Calculated properties

Within HISS, the Se_N substitutional at an N dangling-bond site with two Al and one Ga neighbour, near a Si₃N₄/polar-face Al₀.₂₅Ga₀.₇₅N interface (1.0 Å into the Al0.25Ga0.75N from interface 2, the N face, (000-1), of Al0.25Ga0.75N against Si3N4) (remark: one site in one model; not checked against measurements) is found to have a passivation reaction energy (negative if exothermic) exchanging atoms with trigonal Se and N2 molecules (Fermi level at mid-gap of Al0.25Ga0.75N) of -0.82 eV.